Computed values

W23Re3GeAs (space group P4mm), (001) slab | r²SCAN | surface formation energy 0.63 J m-2